DFT results

At the rev-vdW-DF2 level, a parallel bilayer of WSi2N4 on MoSi2N4 in AbBcBbA CaAbAaC stacking (sites lettered from the bottom, anions in capitals, strained to a common lattice) (remark: not checked against measurements; sensitive to the choice of valence shells) shows an energy relative to AbBcBbA BcCaCcB stacking of -0.06 meV per unit cell and an interlayer distance between facing atomic planes of 2.996 Å.